Simulation summary

4H-SiC (space group P63mc), Ga on Si's site next to interstitial H, on the quasi-cubic site of Si, net spin 1 μB at charge -1 and 0 μB at charge -2; r2SCAN (remark: one charge is never the lowest (negative U); the pair isn't bound at some charges; such values missed their lab check); relaxation energy (charge -1, from the geometry of charge -2): 0.57 eV; Huang Rhys factor (charge -1, from the geometry of charge -2): 8.8; effective phonon energy (charge -1, along the -1/-2 configuration coordinate): 60 meV; relaxation energy (charge -2, from the geometry of charge -1): 0.69 eV; Huang Rhys factor (charge -2, from the geometry of charge -1): 9.3; effective phonon energy (charge -2, along the -1/-2 configuration coordinate): 70 meV
bilayer of PtSSe (S-Pt-Se from the bottom) in AbC BcA stacking, registry given bottom first, anions in caps; optB86b-vdW (remark: not checked against measurements); electrostatic potential step (vacuum above minus below): 1220.1 mV; interlayer shear mode of rigid layers: 12.7 cm-1; interlayer breathing mode of rigid layers: 28.3 cm-1